First-principles data

formula; space group; system; method; remark; ΔE_f [eV/atom]; measured
trigonal SnPbSi₂; No. 156; -; PET-OMAD-S (machine-learned potential); -; 0.30; -
monoclinic RbK₅Cl₆; No. 12; -; DFT-PBE; doubtful: it includes the strain energy of another functional's geometry; -2.02; -
K3AuGe4; Pmmn; -; DFT-r2SCAN; -; -0.32; -
monoclinic CaGa₄; No. 12; -; MACE-MPA-0 (machine-learned potential); -; -0.38; -
monoclinic Ba₂Ca₅; No. 12; -; DFT-PBEsol; -; 0.03; -
orthorhombic Y₃InAs₂Br₆; No. 69; -; WC; -; -1.33; -
monoclinic WTeS; No. 12; -; DFT-r2SCAN; doubtful: it includes the strain energy of another functional's geometry; -0.45; -
Ga6Te3Se2S; -; sheet; DFT (LDA); -; -0.41; -
cubic AlGa₃P₄; No. 215; -; DFT-PBE; doubtful: it includes the strain energy of another functional's geometry; -0.50; -
WMoS4; C2/m; -; DFT-PBE; doubtful: it includes the strain energy of another functional's geometry; -0.88; -
orthorhombic GeSc₂Se₂Te₂; No. 44; -; optB88-vdW; doubtful: it includes the strain energy of another functional's geometry; -1.04; -
monoclinic Bi₃SbS₂TeSe₃; No. 8; -; r2SCAN+rVV10; -; -0.39; -
orthorhombic Mg₂CdZnO₄; No. 25; -; DFT-PBE; doubtful: it includes the strain energy of another functional's geometry; -1.84; -
trigonal Al₄TeSSe₂; No. 156; -; DFT (LDA); -; -0.65; -
hexagonal ZrTi₅O₆; No. 174; -; DFT-PBE; -; -2.58; -
AlB₃N₄; -; sheet; DFT (LDA); -; -1.14; -
monoclinic GaAl₅P₅As; No. 8; -; MS2; doubtful: it includes the strain energy of another functional's geometry; -0.68; -
PtCuSn2; Pnnm; -; DFT (LDA); doubtful: it includes the strain energy of another functional's geometry; -0.38; -
monoclinic LuSc₅Ta₂O₁₄; No. 5; -; DFT-PBE; doubtful: it includes the strain energy of another functional's geometry; -3.27; -
tetragonal gallium(II) telluride (GaTe); No. 140; -; MACE-MPA-0 (machine-learned potential); -; -0.28; GaTe (C2/m): formation enthalpy = -78.8 kJ/mol (298 K, calorimetry)
cubic Sn₄AsP₃; No. 221; -; DFT-PBEsol; -; -0.08; -
monoclinic In₂Al₂PAs₃; No. 8; -; PBEsol+D3; doubtful: it includes the strain energy of another functional's geometry; -0.31; -
orthorhombic antimony(III) selenide (Sb₂Se₃); No. 62; -; PET-MAD-S 1.6 (machine-learned potential); doubtful: it includes the strain energy of another functional's geometry; -0.26; formation enthalpy = -128.7 kJ/mol, or -0.2668 eV/atom (298.15 K, weighted average of two determinations, calorimetry)
tetragonal AgCoAl; No. 107; -; RPBE; doubtful: it includes the strain energy of another functional's geometry; -0.03; -